First-principles data

[DFT (r2SCAN)] trigonal Cd₂HgZn₃S₆ in P3m1, under biaxial strain of +1% in the (101̄0) plane (remark: doubtful): mean clamped-ion dielectric constant = 5.976, static refractive index n(0) averaged over directions = 2.445